First-principles data

CuSiB6 (Cmce, #64) by HSEsol => calculated E_g (direct) 1.98 eV, density 3.71 g/cm3, signed distance to the hull of all other phases (positive above) 38 meV atom⁻¹
manganite (MnO(OH)) by r2SCAN+rVV10 => largest atom-resolved magnetic moment 3.23 μ_B, μ_0M_s 0.00 T, energy of the lowest non-ferromagnetic order relative to the ferromagnetic state -73 meV per magnetic atom